Computed values

Calculations on β-GaSe (space group P63/mmc) with r2SCAN+rVV10 yield a high-frequency edge of the phonon DOS of 310 1/cm, a first moment of the normalized phonon density of states of 164 1/cm, a Debye temperature θD from the average phonon frequency of 315 K, a width of the largest phonon bandgap of 43 1/cm, an E_ZPE of 30.5 meV atom⁻¹ and a specific heat at constant volume at 298 K of 0.315 J/g·K. When it is measured, the Debye temperature is 190 K (hexagonal, at 0 K).